First-principles data

| compound | symmetry | case | functional | remark | surface energy [J/m2] |
|---|---|---|---|---|---|
| orthorhombic AgMg₄Sr(101) surface | Pmma, No. 51 | - | r²SCAN | - | 0.73 |
| hexagonal Al₃ReTh₂(213̄0) surface | P6₃/mmc, No. 194 | - | r2SCAN+rVV10 | - | 1.79 |
| orthorhombic ThBa₂O₄(001) surface | Pbca, No. 61 | - | r²SCAN | - | 0.57 |
| CaB4O7 | Pmn21 | (110) surface | r²SCAN | - | 1.03 |
| tetragonal BiZnBaAs(105) surface | I4/mmm, No. 139 | - | r2SCAN+rVV10 | - | 0.62 |
| trigonal ordered Ba₀.₈₇₅Ca₀.₁₂₅PtTeO₆(101̄0) surface | P312, No. 149 | - | r²SCAN | may be polar | 1.32 |
| cubic ZnNd(100) surface | Pm3̄m, No. 221 | - | r²SCAN | - | 1.19 |
| monoclinic VCd₁₁Hg₁₂O₂₄(111̄) surface | C2/m, No. 12 | - | r²SCAN | - | 0.55 |
| tetragonal MgLa₄(103) surface | I4/mmm, No. 139 | - | r2SCAN+rVV10 | perhaps lowered by a distortion | 0.93 |
| hexagonal Ru₃Hf₃GeSb₂(101̄1) surface | P6̄2m, No. 189 | - | r²SCAN | - | 1.35 |
| Y2Rh3Ge | R-3m | (10-11) surface | r²SCAN | - | 1.64 |
| hexagonal Ba₃IrC₃N₃(123̄0) surface | P6₃/m, No. 176 | - | r²SCAN | - | 0.53 |
| triclinic SnHg₃Mg₈Se₁₂(111̄) surface | P1, No. 1 | - | r²SCAN | - | 0.39 |
| tetragonal Li₃NaGeO₄(110) surface | I4/m, No. 87 | another termination | r²SCAN | may be polar | 1.24 |
| orthorhombic Ir₃RhCs₁₂F₂₈(010) surface | Immm, No. 71 | - | r²SCAN | - | 0.20 |
| trigonal In₃CuSm₂(101̄3) surface | P3m1, No. 156 | - | r²SCAN | - | 1.10 |